Computed values

When Co4ZnAl5 (space group P4/mmm, #123) is calculated with r2SCAN, the heat of formation is -0.43 eV/atom.

We ran SevenNet-0 (machine-learned potential) on CaRhP (space group P2_13, #198) and found that its heat of formation is -1.07 eV/atom.

When Zr3TiSi4O16 (space group C2, #5) is calculated with LAK (remark: doubtful: it includes the strain energy of another functional's geometry), the heat of formation is -3.30 eV/atom.

When Ti4Ta3NbC8 (space group C2/m, #12) is calculated with r2SCAN+SOC, the heat of formation is -0.94 eV/atom.

When Sc3TiIr4 (space group P4/mmm, #123) is calculated with HSE06 (remark: doubtful: it includes the strain energy of another functional's geometry), the heat of formation is -1.16 eV/atom.

We ran SevenNet-0 (machine-learned potential) on Fe4ZnGa (space group C2/m, #12) and found that its heat of formation is -0.10 eV/atom.

We ran LDA on Al4Si2SeS (space group I-4, #82) and found that its heat of formation is -0.34 eV/atom.

When ordered PbS0.2Se0.8 (space group I4/m, #87) is calculated with r2SCAN, the heat of formation is -0.68 eV/atom.